Calculated properties

1. clean (0001) facet of α-phase Al2O3, ordered monolayer of the phosphonic acid C11H25O3P (R-PO(OH)2 → RPO3H* + H*, R = undecyl, H* on a surface anion), 2-molecule cell, 3.41 molecules/nm²: optB88-vdW on rev-vdW-DF2 geometries (remark: not checked against measurements; protons moved, so the layer isn't quite the equation's product; includes a rearrangement of the surface) average reaction energy per adsorbate (uncoated surface and gas as reference, negative = favourable) -4.87 eV
2. initially bare GaAs(110) surface at HF coverage of 0.7 nm⁻², 1.35 nm² surface cell: HSE06//r2SCAN+rVV10 (remark: r2SCAN+rVV10 missed its lab check on level shifts) E_vac(modified) − E_vac(unmodified), each relative to the potential deep in the slab 0.22 eV
3. non-polar orthorhombic (Pbcn) HfO2 with Ca on 3.12% of the cation sites and compensating vacancies on 1.56% of the O sites, clamped to the polar phase's (111) plane at +3% biaxial strain, in its own lowest orientation, one quasi-random Hf31CaO63 cell: r2SCAN+rVV10 unit-cell volume per cation site 36.12 Å³, σ_in-plane, mean (+ tensile, − compressive) 4.1 GPa
4. gas-phase electron-impact dissociative ionization SiBrI3 + e⁻ → Br⁺ + SiI3 + 2e⁻: PBE0-D3(BJ)//ωB97X-D3(BJ) (remark: not checked against measurements) thermodynamic energy threshold E_thr at 0 K 15.25 eV
5. clean Cu2O(111) surface, ordered monolayer of the alcohol C8H18O (R-OH → RO* + H*, R = octyl, H* on a surface anion): BEEF-vdW on rev-vdW-DF2 geometries (remark: not checked against measurements; a non-stoichiometric surface may be more stable; a small difference, which magnifies errors; at one density or more, not every molecule is bonded to the surface; at one density or more, protons moved, so the layer isn't quite the equation's product; at one density or more, includes a rearrangement of the surface) ΔE_rxn per additional molecule for a coverage change from 3.23 to 4.84 nm⁻² (exothermic if negative) -1.0 eV
6. clean (-111) face of HfO2 in the monoclinic phase, surface Hf atom (bonded to 6 O, and to N of the adsorbate; 1.1 Å below the adsorbate-free surface's top heavy atom) beside intact adsorbed NH3, θ = 0.76 nm⁻²: r2SCAN ΔSCF on r2SCAN+rVV10 geometries (remark: its lab check passed, but had no case like this; less sure for a transition metal in a compound) ΔE_B(Hf 4f7/2) relative to the substrate line 0.24 eV, Hf 4f7/2 initial-state shift vs. the substrate line 0.14 eV, final-state relaxation term in BE(Hf 4f7/2) − BE(substrate Hf 4f7/2) 0.10 eV
7. In-doped wurtzite AlN with In on 8.33% of cation sites, (0001) film, +3% biaxial strain, one Al44In4N48 SQS, lowest-barrier unconstrained switching path found, 48 f.u.: HSE06 on r2SCAN+rVV10 geometries calculated E_g (at the transition state) 4.04 eV
8. copper adatom on the (311) face of fcc copper, bulk-truncated surface, enlarged supercell with 165 sites: RPBE (remark: not checked against measurements) formation energy relative to the bulk 0.18 eV
9. otherwise clean Si(001)-(2×1) surface, reaction Ge2H5* → GeH2* + GeH3* (decomposition of an adsorbed fragment; the group's GeH3 moves to a surface Si atom that is bonded to its site, and its Ge atom bonds to a surface Si atom that is bonded to its site) at neighbouring atoms of two dimers in one row (Si-Ge2H5 and Si-H), 2.36 nm² surface cell: transition-state theory on RPBE//r2SCAN+rVV10 (remark: r2SCAN+rVV10 missed its lab check on barriers; a state with two lone dangling bonds may have a lower, spin-polarized form) log10 of the rate constant in s⁻¹ at 400 °C 8.9, log10 of the rate constant in s⁻¹ at 600 °C 9.7, log10 of the rate constant in s⁻¹ at 800 °C 10.2, log10 of the rate constant in s⁻¹ at 1000 °C 10.6
10. polar orthorhombic Hf0.5Zr0.5O2 (space group 29) with cation-site Ca at 3.12% and compensating O vacancies on 1.56% of the O sublattice, film orientation (111), biaxial strain -1%, one Zr16Hf15CaO63 SQS, switching path: uniform, via tetragonal: DFT-LDA (remark: the same calculation in r2SCAN+rVV10 missed its lab check; real films switch at far lower fields) forward-switching intrinsic E_c, from the steepest gradient of the energy–polarization path 8.8 MV/cm, ideal coercive field from the steepest point of the switching energy profile, backward 9.3 MV/cm
11. wet-etch step in which HF and H3O⁺ in water jointly break the Si-O bond of the SiO2 cluster model Si(OH)3-OSi(OH)3, 3 additional explicit water molecules, 1 M preassociated etchant, associative pathway: r2SCAN-D4/SMD//B3LYP-D4 (remark: this method missed its lab check) relative Gibbs energy of intermediate 3 (adduct, 25 °C, separated reactants = 0) 36.0 kJ/mol, Gibbs free energy change from the separated reactants to the product complex at 25 °C 6.8 kJ/mol
12. dissociation of adsorbed CH3NH into adsorbed CH2NH and H on the Al/Ni-terminated NiAl(110) surface: optB88-vdW//rev-vdW-DF2 (remark: not checked against measurements) reaction energy at infinite separation of the adsorbed species 0.45 eV